First-principles data

| crystal | system | theory | remark | sum of the net atomic Bader charges over the adsorbate [e] | vacuum level shift upon adsorption [eV] |
|---|---|---|---|---|---|
| N2H4 adsorbed on amorphous HfO2 with 6.7 F per nm² | coverage 0.84 × 10¹⁴ cm⁻², molecular state | r2SCAN+rVV10 | one small patch, and a learned potential made the glass; the surface is metastable, as it has a lower form; a bond of the surface opens | 0.17 | -0.86 |